Crystal, Case, Theory, Remark, Result
amorphous HfO2 surface bearing 6.7 OH groups per nm², "H2O adsorbed on a full inhibitor layer of HCOOH (bound by HCOOH + OH* → CHO2* + H2O; 6.7 per nm²), surface cell area 1.19 nm², p = 10 Pa", transition-state theory on ωB97M-V//r²SCAN+rVV10, r2SCAN+rVV10 missed its lab check on layers' densities and losses; one patch of a glass that a learned potential made, "lg θeq for molecular adsorption at 250 °C, with no reactions considered -6.0"
TiN(100) (clean surface), "(ethylcyclopentadienyl)(pyrrolyl)ruthenium adsorbed on a full inhibitor layer of bis(dimethylamino)dimethylsilane (bound by SiMe2(NMe2)2 → SiC4H12N* + C2H6N*; 1.1 per nm²), less one molecule per cell,, 1.78 nm² supercell", r²SCAN+rVV10, not checked against measurements, ΔE_ads for the molecularly adsorbed state (negative = stable) -2.64 eV